Ir2Ti [Cmmm, #65] by RPA@r2SCAN → heat of formation -0.8 eV per atom
Al3Cu5Pt4 [P3m1, #156] by PBEsol → heat of formation -0.5 eV per atom
Ag2Fe2TiSe6 [P-31m] by PBEsol → heat of formation -0.4 eV per atom
Ni2La3N6 [I4/mmm, #139] by PBEsol (remark: not the ground state; doubtful) → heat of formation -0.4 eV per atom
Pb4S3Te [Cmmm, #65] by PBEsol → heat of formation -0.5 eV per atom
Ti6Al2C [Fm-3m] by PBEsol → heat of formation -0.4 eV per atom
Mo5WN3 [P3m1, #156] by mBEEF (remark: doubtful: it includes the strain energy of another functional's geometry) → heat of formation -0.2 eV per atom
AsOF [Pnma, #62] by LDA (remark: doubtful: it includes the strain energy of another functional's geometry) → heat of formation -1.8 eV per atom